rSCAN run on orthorhombic Hf3Ti3AuAl2 intermetallic in Amm2, orthorhombic finished: DOS(E_F) = 0.789 states/eV per atom
PET-MAD-S 1.6 (machine-learned potential) run on orthorhombic ordered Hf0.5Zr0.5WMo in Imm2, orthorhombic finished: ΔE_f = -0.14 eV atom⁻¹
PET-OMAD-S (machine-learned potential) run on eta-AuSn4 in Ccce, orthorhombic, under biaxial strain of +0.8% in the (010) plane finished: E_strained − E_unstrained = 0.669 meV/atom, average in-plane stress (tensile positive) = 0.547 GPa
DFT (PBE) run on Heusler LiPd2Ge finished: electronic density of states near the Fermi level (within about 0.2 eV) = 0.457 states/eV per atom, mean magnitude of the group velocity on the Fermi surface = 7.048 10⁵ m/s
GLLB-SC run on AgCd2AlS4 in Pmn21, +3% biaxial strain in the (001) plane, other dimensions held finished: calculated minimum direct band gap = 2.913 eV
DFT (PBEsol) run on hexagonal AlN (aluminum nitride) in P63/mmc, hexagonal finished: Voigt–Reuss–Hill shear modulus = 189.6 GPa, modulus of elasticity (Hill average) = 454.7 GPa, energy relative to wurtzite = 268.9 meV/atom; vs lab value: AlN (P63mc): shear modulus = 130 GPa, Young's modulus = 340 GPa (98% AlN ceramic)
r2SCAN meta-GGA run on monoclinic Ag3In3Bi2 intermetallic in Pm, monoclinic, under biaxial strain of -2% in the (001) plane finished: lattice parameter a = 5.553 Å, cell length b = 4.462 Å, c lattice constant = 8.180 Å, density ρ = 9.130 g/cc, average nearest-neighbor distance = 2.908 Å, minimum first-shell coordination distance d_min of Ag = 2.824 Å
DFT (PBEsol) run on rhombohedral Li4Ag2ZnGa intermetallic in R3m, rhombohedral finished: ΔE_f = -0.26 eV atom⁻¹
r2SCAN meta-GGA run on CsCdBr3 in Pm-3m, on the lattice of CsPbBr3 finished: CBM effective mass = 0.17 m0
rev-vdW-DF2 run on orthorhombic ordered W0.25Mo0.75Se2 in Pmm2, orthorhombic, under biaxial strain of +1.5% in the (010) plane finished: harmonic average of the effective mass of holes over crystal directions = 0.886 m0, E_strained − E_unstrained = 5.790 meV/atom, average in-plane stress (tensile positive) = 3.057 GPa
SevenNet-l3i5 (machine-learned potential) run on orthorhombic Na6Cl5Br in Cmmm, orthorhombic finished: min. optical phonon freq. at Γ (imag. as negative) = 61.69 cm⁻¹
DFT (PBEsol) run on orthorhombic SrHfMo2P6 (strontium hafnium molybdenum phosphide) in Pma2, orthorhombic finished: electronic density of states near the Fermi level (within about 0.4 eV) = 0.413 states/eV per atom